Computed values

Ru₂B₃ (space group P6₃/mmc, #194), +1% biaxial strain in the (0001) plane, other dimensions held / DFT (PBEsol) / nearest-neighbor distance averaged over all atoms 2.055 angstrom / shortest B–neighbor distance in the first coordination shell 1.862 angstrom / longest B bond length in the first coordination shell 2.193 angstrom
Al4NPAs2 (space group R3m) / GFN1-xTB (tight binding) / lowest Γ-point phonon frequency excluding acoustic modes (imaginary reported as negative) 32.01 cm⁻¹